r2SCAN gives Ba2Se3 in I41md (remark: without LO-TO splitting) a highest-frequency Γ mode without LO–TO splitting of 264 cm⁻¹. LDA predicts that SiZn2 in P-3m1 (same cell size and shape as Zn2Ga) has a computed band gap of 0.0 eV. PBEsol predicts that HfZr4 in Immm (+2% biaxial strain in the (010) plane, other dimensions held) has a mean density of states in a window of roughly ±0.2 eV centred on E_F of 0.934 states/eV per atom, an E_strain of 13.03 meV/atom and a mean in-plane stress (negative in compression) of 4.511 GPa. HSE06 predicts that AlGa4P6Sc in P3m1 has a computed minimum direct band gap of 2.504 eV and a directional harmonic mean hole mass ⟨1/m_h*⟩⁻¹ of 0.357 m_e. HSE06+BSE gives scheelite GeO4Zr a binding energy of the first direct exciton of 0.481 eV, a first bright exciton energy E_X of 5.416 eV and a n_BSE(589 nm) of 2.193. r2SCAN predicts that ordered NbSi0.75Ge0.25Se in I-42m (remark: doubtful: it includes the strain energy of another functional's geometry) has an E_form of -0.7 eV atom⁻¹. SevenNet-l3i5 (machine-learned potential) predicts that GaIn5 in C2/m (remark: without LO-TO splitting) has a highest-frequency Γ mode without LO–TO splitting of 86 cm⁻¹. SOGGA predicts that O6PbRuTe in P312 ((0001)-plane biaxial strain: +2%, cell clamped out of plane) has a max. atomic spin moment m_s of 1.403 Bohr magnetons, an E_strain of 10.70 meV/atom and a mean in-plane stress (negative in compression) of 6.298 GPa. PBEsol predicts that NbO4Y in P2/c has a lowest ω_opt(Γ) (< 0 if imaginary) of 142.7 cm⁻¹, a one-third of the trace of the high-frequency dielectric tensor of 4.983 and a mean long-wavelength refractive index of 2.232. HSE06 predicts that AlFe2Si2 in P-3m1 (remark: without LO-TO splitting) has a highest-frequency Γ mode without LO–TO splitting of 446 cm⁻¹. HLE17 gives CMgN2 in P6_3/mmc (under an applied pressure of 3 GPa) a computed minimum direct band gap of 4.562 eV. BLYP predicts that CoPd2Sc3 in P4/mmm has a computed band gap of 0.0 eV.